Compound  System  Method  Remark  IAO partial charge on Hf in the ground state [e]
a-Al2O3/a-InGa3Zn2O8 stack  added Hf atom (bonded to 6 O at 1.97 to 2.82 Å; 1.7 Å into the amorphous InGa3Zn2O8 from the interface) at Hf on Ga's site with added H (charge +2; 2.5 Å into the amorphous InGa3Zn2O8 from the interface) in a stack  hybrid DFT (HSE06)  one small model of the interface; includes a wider rearrangement of the stack  1.62
a-HfO2/a-Al2O3 stack  Hf atom (bonded to 6 O at 1.93 to 2.23 Å; 5.9 Å into the amorphous HfO2 from the interface) in a stack  hybrid DFT (HSE06)  one small model of the interface  1.54
a-HfO2/a-In3GaZn2O8 stack  Hf atom (bonded to 6 O at 1.98 to 2.22 Å; 5.5 Å into the amorphous HfO2 from the interface) in a stack  hybrid DFT (HSE06)  one small model of the interface  1.54